Simulation summary

According to r²SCAN+rVV10, In2Se3 (P-3m1) has an average Bader volume per In atom of 17.2 Å³ and an average Bader volume per Se atom of 31.6 Å³.
According to r2SCAN meta-GGA, cubic CaF2 has an electron effective mass mn* (density of states) of 0.57 m_e, a conduction band effective density of states Nc at 300 K of 1.1e+19 cm⁻³, an energy of the next conduction band above the lowest one of 1.90 eV, a hole eff. mass of 2.1 m_e, a valence band DOS mass of 7.5 m_e and a valence band effective density of states Nv at 300 K of 5.1e+20 cm⁻³.
At the r2SCAN meta-GGA level, Sr4Pt (Pm-3m) shows a wavelength of the dip in R(λ) of 440 nm and a reflectance at the dip minimum of 26 %.
At the r²SCAN+U level, SrLa4Cr5O15 (C2/m) shows a density ρ of 6.57 g/cc.
At the r2SCAN meta-GGA level, KSnF3 (P-1) shows an energy spacing of the two uppermost valence bands of 0.27 eV.
According to r²SCAN+rVV10 shifted to the HSE06 gap, C12H15NO (P21) has a lowest photon energy with direct absorption coefficient α_dir ≥ 1 μm⁻¹ of 5.41 eV, a calculated energy difference ΔE (absorption onset minus band gap) of 0.34 eV, a lowest photon energy with direct absorption coefficient α_dir ≥ 10 μm⁻¹ of 6.47 eV, a direct contribution to the absorption coefficient at 589 nm of 0.00 per μm and a η_max of an ideal 0.5 μm thick solar cell (direct transitions only) of 0.0 %.
According to r2SCAN meta-GGA, Mn2RhAu (Pmmm) has an average Bader volume per Mn atom of 11.0 Å³, an average Bader volume per Rh atom of 17.5 Å³ and an average Bader volume per Au atom of 20.2 Å³.
According to r2SCAN meta-GGA, ErAgW2O8 (C2/m) has an effective mass of holes at 14° to the bc-plane normal of 1.2 m_e and a mh* (14° from c) of 6.2 m_e.
At the r2SCAN meta-GGA level, Ta4VB6 (Cmmm) shows a magnetization M of 0.01 μB per atom.
At the r²SCAN+U level, Mn2O3Br (Pnma) shows a single-crystal elastic constant C44 of 76.6 GPa, a single-crystal elastic constant C55 of 43.3 GPa and a single-crystal elastic constant C66 of 32.2 GPa.
At the r²SCAN+U+rVV10 level, MoO(OH) (P21/m) shows a per-atom electron population of the occupied Mo(4d) states of 4.1, an occupied Mo 4d band center relative to the valence band maximum of -2.84 eV, a per-atom electron population of the occupied O(2p) states of 5.0, an occupied O 2p band center relative to the valence band maximum of -4.48 eV, a per-atom electron population of the occupied H(1s) states of 0.3 and an occupied H 1s band center relative to the valence band maximum of -7.90 eV.
According to r²SCAN+U, TlFePuO6 (C2/c) has a NN Fe–O separation of 1.97 Å, a NN Pu–O separation of 1.99 Å and a NN Tl–O separation of 2.09 Å.
According to r2SCAN meta-GGA, Sc3Cu4Sn2 (P-62m) has a formation enthalpy of -0.39 eV/atom.
At the r²SCAN+U level, LiMg14MnO16 (Pmmm) shows a Mn quadrupolar coupling magnitude of 28.1 MHz and a highest NQR transition frequency for Mn of 8.26 MHz.
According to r²SCAN+rVV10, CsZnPS4 (P21/m) has a mean net atomic charge of Cs from Bader analysis of 0.85 e, a mean net atomic charge of Zn from Bader analysis of 0.97 e, a mean net atomic charge of P from Bader analysis of 1.56 e and a mean net atomic charge of S from Bader analysis of -0.85 e.
At the r2SCAN meta-GGA level, Mg5Ta3N8 (R-3m) shows a DOS at EF of 0.16 per eV per atom.